Simulation summary

Formula & Symmetry & Case & Method & E_form [eV per atom] & experiment \\
\hline
MgTa₂B₆ & P6/mmm, #191 & - & DFT (PBEsol) & -0.60 & - \\
vanadium monocarbide (VC) & P6₃/mmc, #194 & NiAs-type starting geometry & vdW-DF & -0.33 & VC (NaCl type, Fm-3m): formation enthalpy -101.7 kJ/mol (298 K) \\